[r2SCAN] Sc4Ru3Ge in R-3m: elastic constant C11 = 212 GPa, elastic constant C12 = 112 GPa, elastic constant C13 = 94.6 GPa, elastic constant C33 = 227 GPa, elastic constant C44 = 56.8 GPa, elastic constant C14 = -12.6 GPa
[r2SCAN+rVV10] Ba2OTe in Cmcm: elastic constant C11 = 77.7 GPa, elastic constant C12 = 39.9 GPa, elastic constant C13 = 19.5 GPa, elastic constant C22 = 62.1 GPa, elastic constant C23 = 20.6 GPa, elastic constant C33 = 55.7 GPa
[r2SCAN] Hf2RuCu in P4/mmm: elastic constant C11 = 276 GPa, elastic constant C12 = 126 GPa, elastic constant C13 = 121 GPa, elastic constant C33 = 227 GPa, elastic constant C44 = 68.4 GPa, elastic constant C66 = 73.9 GPa
[r2SCAN] Ba3Hg10In in Immm: elastic constant C11 = 53.2 GPa, elastic constant C12 = 34.1 GPa, elastic constant C13 = 20.4 GPa, elastic constant C22 = 51.2 GPa, elastic constant C23 = 28.4 GPa, elastic constant C33 = 54.0 GPa
[r2SCAN] Mn in Cmcm: elastic constant C44 = 55.9 GPa, elastic constant C55 = 19.4 GPa, elastic constant C66 = 18.3 GPa
[r2SCAN] Y4CoGa12 in Im-3m: elastic constant C11 = 165 GPa, elastic constant C12 = 47.3 GPa, elastic constant C44 = 60.4 GPa
[r2SCAN+U] Mg14NiMnO16 in Pmmm: elastic constant C44 = 144 GPa, elastic constant C55 = 145 GPa, elastic constant C66 = 145 GPa
[r2SCAN+rVV10] CuTaS3 in P21/m: elastic constant C44 = 8.1 GPa, elastic constant C55 = 5.3 GPa, elastic constant C66 = 31.3 GPa, elastic constant C15 = 0.4 GPa, elastic constant C25 = -2.0 GPa, elastic constant C35 = 3.4 GPa
[r2SCAN] SrMgCu10 in Pmmm: elastic constant C11 = 194 GPa, elastic constant C12 = 81.1 GPa, elastic constant C13 = 67.2 GPa, elastic constant C22 = 156 GPa, elastic constant C23 = 73.2 GPa, elastic constant C33 = 154 GPa
[r2SCAN] AlVO4 in Cmcm: elastic constant C11 = 313 GPa, elastic constant C12 = 109 GPa, elastic constant C13 = 59.0 GPa, elastic constant C22 = 182 GPa, elastic constant C23 = 52.9 GPa, elastic constant C33 = 203 GPa
[r2SCAN+U] Ba2YFeO5 in Cmc21: elastic constant C44 = 41.6 GPa, elastic constant C55 = 34.6 GPa, elastic constant C66 = 51.0 GPa
[r2SCAN] HfMn3Pt12 in P4/mmm: elastic constant C11 = 322 GPa, elastic constant C12 = 185 GPa, elastic constant C13 = 186 GPa, elastic constant C33 = 322 GPa, elastic constant C44 = 118 GPa, elastic constant C66 = 116 GPa
[r2SCAN] SrPd3Ge2 in Imma: elastic constant C11 = 190 GPa, elastic constant C12 = 87.2 GPa, elastic constant C13 = 85.5 GPa, elastic constant C22 = 140 GPa, elastic constant C23 = 70.5 GPa, elastic constant C33 = 150 GPa
[r2SCAN] Mg13Ag2 in P-1: elastic constant C24 = 9.0 GPa, elastic constant C25 = 8.1 GPa, elastic constant C26 = -4.3 GPa, elastic constant C34 = -15.4 GPa, elastic constant C35 = 5.0 GPa, elastic constant C36 = 3.4 GPa
[r2SCAN] TmWO4Cl in P-1: elastic constant C45 = 6.8 GPa, elastic constant C46 = 2.5 GPa, elastic constant C56 = -9.1 GPa
[r2SCAN+rVV10] Ba3Si2P4 in C2/c: elastic constant C11 = 89.8 GPa, elastic constant C12 = 39.7 GPa, elastic constant C13 = 20.5 GPa, elastic constant C22 = 86.3 GPa, elastic constant C23 = 17.0 GPa, elastic constant C33 = 97.1 GPa